ordered GaAs$_{0.75}$P$_{0.25}$ in P-43m / DFT-r2SCAN / a 5.612 Å / mass per unit volume 5.023 g/cm^3 / mean nearest-neighbour distance 2.408 Å / mean interatomic distance between arsenic and its 4 nearest neighbouring atoms 2.445 Å
Lu2Pd2In in P4/mbm, (100) surface, 7.5 Å film / PET-OMat-S (machine-learned potential) / surface energy 1.17 J/m²
W$_{2}$Mo in I4/mmm, (001) face, 18.9 Å thick / DFT-PBEsol / work function φ 4.21 eV
TaWS$_{3}$Te in P3m1 / revTPSS / density of electronic states g(E) within roughly 0.4 eV on either side of the Fermi level 0.417 states/eV per atom